the orthorhombic Sr3GaAlSn2(011) surface (space group Imm2) (terminated by Sr over Sn and Ga) was studied in r2SCAN, where its vacuum work function equals 2.61 eV.
Within r2SCAN, the orthorhombic PdSn4(110) surface (space group Ccce) (terminated by Sn over Sn and Pd) is found to have a vacuum work function of 4.23 eV.
Within r2SCAN, the monoclinic ScZr5N4(001) surface (space group C2/m) (terminated by half a layer of Zr over Zr and N) is found to have a vacuum work function of 3.65 eV.
the cubic Laves phase ErAl2(111) surface (terminated by half a layer of Er over 3 Al) was studied in r2SCAN, where its vacuum work function equals 2.74 eV.
Within r²SCAN+rVV10, the monoclinic Cu5Sn2Te7(100) surface (space group C2) (terminated by Te over Cu) is found to have a vacuum work function of 5.13 eV.
Within r2SCAN, the tetragonal Y2MgGe2(110) surface (space group P4/mbm) (terminated by Y over Ge) is found to have a vacuum work function of 2.72 eV.
The (0001) surface of HfZrCN (space group R3m) (ending in N over Hf) was studied in r2SCAN, where its vacuum work function equals 7.22 eV.
the half-Heusler ScPdSb(100) surface (terminated by half a layer of Pd over ScSb) was studied in r2SCAN, where its vacuum work function equals 3.65 eV.
Within r2SCAN, the (010) surface of NbFeGe (space group Amm2) (ending in half a plane of Fe over Ge) is found to have a vacuum work function of 4.22 eV.
the tetragonal Ti4VRh3(101) surface (space group I4/mmm) (terminated by Rh over Ti and V) was studied in r2SCAN, where its vacuum work function equals 4.41 eV.
The (010) surface of Ba2Cu2FeF12 (space group P-1) (ending in half a plane of F over half a plane of F, half a plane of Fe, half a plane of F, half a plane of F and F) was studied in r2SCAN, where its vacuum work function equals 7.13 eV.
Within r2SCAN, the rhombohedral HgIn(10-11) surface (space group R-3m) (terminated by Hg over In) is found to have a vacuum work function of 4.12 eV.
the monoclinic WAl4(010) surface (space group Cm) (terminated by W over Al) was studied in r2SCAN, where its vacuum work function equals 4.42 eV.
Within r2SCAN, the tetragonal LaPd2Si2(001) surface (space group I4/mmm) (terminated by half a layer of La over Si) is found to have a vacuum work function of 2.33 eV.
The (10-11) surface of Sr3Ag2Al7 (space group R-3m) (ending in Al over Sr and Ag) was studied in r2SCAN, where its vacuum work function equals 2.93 eV.
The (10-11) surface of NiTa3S6 (space group P6322) (ending in S over Ta, S, S, Ta, S, S, Ta, S and Ni) was studied in r2SCAN, where its vacuum work function equals 4.67 eV.
Within r2SCAN, the orthorhombic CoB(100) surface (space group Pnma) (terminated by Co over B) is found to have a vacuum work function of 4.28 eV.
Within r2SCAN, the (0001) surface of Ba2CaPt7B2 (space group R-3m) (ending in Ba over 3 Pt) is found to have a vacuum work function of 1.47 eV.
The (100) surface of Ca2PdAuAl4 (space group Amm2) (ending in CaAu over Al) was studied in r2SCAN, where its vacuum work function equals 2.85 eV.
the cubic TiMnFeGe(111) surface (space group F-43m) (terminated by Mn over Ge) was studied in r2SCAN, where its vacuum work function equals 3.18 eV.
The (101) surface of Ni2Pd5 (space group I4/mmm) (ending in half a plane of Pd over Pd and Ni) was studied in r2SCAN, where its vacuum work function equals 4.64 eV.
Within r2SCAN, the tetragonal Zr2Ni2InSb(001) surface (space group I-42d) (terminated by half a layer of Ni over Zr2InSb) is found to have a vacuum work function of 3.80 eV.
the trigonal Mg2Rh3Te(0001) surface (space group P-3m1) (terminated by Mg over Rh) was studied in r2SCAN, where its vacuum work function equals 3.51 eV.
Within r²SCAN+rVV10, the rhombohedral Ba4O3(01-15) surface (space group R-3m) (terminated by Ba over O) is found to have a vacuum work function of 2.62 eV.